When hexagonal V2Mo (P63/mmc) is calculated with DFT-PBEsol, the mass per unit volume is 7.880 g/cc, the mean nearest-neighbour distance is 2.560 Å, the cell parameter a is 4.911 Å, the unit-cell parameter c is 7.983 Å and the mean distance d_avg of the 6 nearest atoms from the V site is 2.460 Å.

We ran DFT-PBEsol on hexagonal Co7Ag (P-6m2) and found that its average volume per atom is 11 Å^3/atom.

We ran SCAN on 3R-InAgO2 ([1-100]–[11-20] shear strain: +2.25%) (remark: doubtful) and found that its hole effective mass mh* harmonically averaged over directions is 0.966 m0.

When tetragonal FeCoPd6 (P4/mmm) is calculated with MS-B86bl, the net magnetization is 0.9 μ_B/atom.